Simulation summary

[r2SCAN+rVV10] vacuum-separated ZrO2 (-111) slab containing 6 cation layers and constructed from the monoclinic structure (space group P21/c), bare, doped with 1 Ti for Zr per 44 Å² cell, dopants in the second cation layer (remark: this method missed its lab check): segregation energy from the film's middle (negative if favorable) = 0.004 eV per Ti
[r2SCAN on r2SCAN+rVV10 geometries] vacuum-separated HfO2 (001) slab containing 6 cation layers and constructed from the monoclinic structure (space group P21/c), 2×1 cell, bare, doped with 1 Ti for Hf per 53 Å² cell, dopants in the second cation layer (remark: the same calculation in r2SCAN+rVV10 missed its lab check): segregation energy from the film's middle (negative if favorable) = -0.153 eV per Ti